First-principles data

XeF2 in I4/mmm, tetragonal, P = 2 GPa
functional: r2SCAN+D3(BJ)
calculated minimum direct band gap: 2.926 eV